| compound | space group | system | theory | remark | net μ<sub>spin</sub> per cell [Bohr magnetons] | largest on-site spin moment [Bohr magnetons] |
|---|---|---|---|---|---|---|
| KH<sub>3</sub>Cu<sub>2</sub>P<sub>2</sub>O<sub>8</sub>F<sub>2</sub> | C2/m, #12 | neutral missing hydrogen atom (2-fold site), 36-atom simulation cell | MS-B86bl | - | 5 | 0.820 |
| Rb<sub>2</sub>ReCl<sub>6</sub> | Fm-3m, #225 | neutral missing rhenium atom, 36-atom simulation cell | PBEsol | not the ground state | 5 | 1.192 |
| LiLa2FeO6 | R-3 | Au substituting for Fe, 1 in 4 | r2SCAN | not the ground state | 9 | 2.467 |
| Na<sub>2</sub>NiSnO<sub>4</sub> | P2/m, #10 | neutral sodium-on-nickel antisite defect, 32-atom simulation cell | PBEsol | - | 5 | 1.313 |
| IGZO (InGaZnO<sub>4</sub>) | R3m, #160 | cobalt substitutional on gallium, 1 in every 4 substituted | mBEEF | - | 2 | 1.767 |
| LiAcSbH | P3m1, #156 | neutral missing actinium atom, 32-atom simulation cell | LDA | doubtful | 0.003 | 0.000 |
| open-framework Si (Si24) | Cmcm | Be substituting for Si (site 2 of 3), 1.67% Be | HSE06 | doubtful: a missing or small moment may come from starting with too little spin, or none | 0.000 | 0.000 |
| Ca2Ru3O8 | P1 | Ir substituting for Ru (site 2 of 3), 1 in 6 | r2SCAN | - | 5 | 1.296 |